{"compound": "restructured bare (001) surface of monoclinic HfO2 following exchange of 2.8 oxygen atoms per nm² for 2 Br apiece", "system": "1.05 nm² cell", "method": "r2SCAN+rVV10", "remark": "a rebuilt layer, which a real surface needn't reach; from a provisional projection", "ICOHP(Br-Hf), mean for added Br bonded to 2 Hf [eV]": -3.13, "ICOBI bond index of the Br–Hf bonds, averaged over added Br with Hf coordination number 2": 0.52}